Simulation summary

WCoSi in Cmcm, element: Co, temperature: 1200, vacancies: 2; PET-MAD, by classical dynamics (remark: an upper limit); log10 of Co's tracer diffusion coefficient (or its upper limit) at 1200 K with 2% of its sites empty, in dynamics under a universal potential -8.18 cm²/s